DFT results

Within r2SCAN, La3AgO5 (space group R3m, No. 160) is found to have a formation enthalpy of -3.1 eV per atom.
Within r²SCANh, Sr2Ga2O5 (space group Pbca) is found to have a formation enthalpy of -2.6 eV per atom.
Within r²SCAN+rVV10, LaMnBi (space group P2_1/m, No. 11) is found to have a formation enthalpy of -0.5 eV per atom.
Within r²SCAN+rVV10, LuY5Cu6Ge6 (space group R3) (no spin) is found to have a formation enthalpy of -0.8 eV per atom.
Within r2SCAN, NaInGe (space group P4/nmm) is found to have a formation enthalpy of -0.2 eV per atom.
ZnMn3O4 (space group I-42m) was studied in r2SCAN, where its formation enthalpy equals -1.8 eV per atom.
Fe8O9(OH)6 (space group C2, No. 5) was studied in HSE06+D3, where its formation enthalpy equals -1.5 eV per atom.
Cu2Ge2Te3 (space group Cm, No. 8) was studied in r²SCAN+rVV10, where its formation enthalpy equals -0.1 eV per atom.
Within r²SCAN+U, Ti3Tc2O10 (space group I4_1md, No. 109) is found to have a formation enthalpy of -2.7 eV per atom.
ScCuZnP2 (space group P3m1, No. 156) was studied in r2SCAN, where its formation enthalpy equals -0.8 eV per atom.
Within r²SCAN+rVV10, CaMnHf2Se6 (space group C2/m) is found to have a formation enthalpy of -1.5 eV per atom.
Within HSE06+D3, Mg3SbP (space group C2/m, No. 12) is found to have a formation enthalpy of -0.6 eV per atom.
Within r2SCAN, NiGa3O3 (space group P321, No. 150) is found to have a formation enthalpy of -1.5 eV per atom.
Within r²SCAN+U+rVV10, CoMoF7 (space group P2_1, No. 4) is found to have a formation enthalpy of -2.5 eV per atom.
SrBi2NiSe5 (space group C2/m) was studied in r2SCAN, where its formation enthalpy equals -0.7 eV per atom.
Within r2SCAN, Pd3S2 (space group R32, No. 155) is found to have a formation enthalpy of -0.3 eV per atom.
PdRu2O4 (space group P2/m, No. 10) was studied in r2SCAN, where its formation enthalpy equals -0.7 eV per atom.
ZrAg4As3 (space group Cmcm, No. 63) was studied in r²SCAN+rVV10, where its formation enthalpy equals -0.2 eV per atom.
Within r²SCAN+U, CuTiO2 (space group Pmma, No. 51) is found to have a formation enthalpy of -2.4 eV per atom.
Within r²SCAN+rVV10, Au4Bi2S (space group P2_1/m, No. 11) is found to have a formation enthalpy of 0.0 eV per atom.
HfSn2O6 (space group Pmn2_1, No. 31) was studied in r²SCAN+rVV10, where its formation enthalpy equals -2.6 eV per atom.
ScS2 (space group P21/c) was studied in r²SCAN+rVV10, where its formation enthalpy equals -1.7 eV per atom.
Within r2SCAN, Pt3Hg2Se2 (space group I2_13, No. 199) is found to have a formation enthalpy of -0.1 eV per atom.
Within r²SCAN+rVV10, Ta2WO7 (space group P2_1, No. 4) is found to have a formation enthalpy of -2.8 eV per atom.
Within HSEsol, Cs2Au2HgBi2 (space group C2/m, No. 12) is found to have a formation enthalpy of -0.3 eV per atom.
Within r²SCAN+rVV10, YNiTiS5 (space group Pnnm, No. 58) is found to have a formation enthalpy of -1.4 eV per atom.
Hf2SiN4 (space group Pnma, No. 62) was studied in r2SCAN, where its formation enthalpy equals -1.7 eV per atom.
Sc2MgFeRh2 (space group P-3m1, No. 164) was studied in r2SCAN, where its formation enthalpy equals -0.5 eV per atom.
Within r²SCAN+rVV10, BiAl3O6 (space group C2/m, No. 12) is found to have a formation enthalpy of -2.8 eV per atom.
YbNbSiO5 (space group P-1, No. 2) was studied in r2SCAN, where its formation enthalpy equals -3.0 eV per atom.
Within r²SCAN+U, SrCoO2F (space group P2_1/m, No. 11) (treated as non-magnetic) is found to have a formation enthalpy of -2.2 eV per atom.
Within r2SCAN, Ca3Ti3Cu5 (space group Pmmn) (no spin) is found to have a formation enthalpy of -0.1 eV per atom.